Computed values

## NiTe, (10-10) thin film, about 10 Å thick, with Se for the outermost Te
GGA-PBE results
D(E) averaged from about 0.2 eV below to about 0.2 eV above EF: 0.689 states/eV per atom

## Cu3Al4 [C2/m], (100) surface, 4.4 Å film
PBE+D3 results
D(E) averaged from about 0.2 eV below to about 0.2 eV above EF: 0.356 states/eV per atom